Simulation summary

## Si•(O₂Si) dangling bond near the Si(110)/SiO2 boundary, 1.4 Å into the amorphous SiO2 from interface 1, total charge 0, reaction: Si-H + H′2 → Si-H′ + HH′
r²SCAN+rVV10 results
remark: one path at one site in one model; the same calculation in HSE06 missed its lab check
energy of the reaction's starting structure, taking the isolated uncharged passivated site plus H2 in vacuum as zero: 0.37 eV
transition-state energy relative to the isolated neutral passivated site and gas-phase H2: 2.30 eV
final-state energy minus the summed energies of the separate neutral passivated site and gas-phase H2 molecule: -0.06 eV

## O dangling bond (backed by one Si) near the interface of SiO2 on Si0.75Ge0.25(001) strained to Si, 5.3 Å into the amorphous SiO2 from interface 1, total charge 0, reaction: O-H + H′2 → O-H′ + HH′
r²SCAN+rVV10 results
remark: one path at one site in one model; the reactants have a lower arrangement; the same calculation in HSE06 missed its lab check
energy of the reaction's starting structure, taking the isolated uncharged passivated site plus H2 in vacuum as zero: 0.06 eV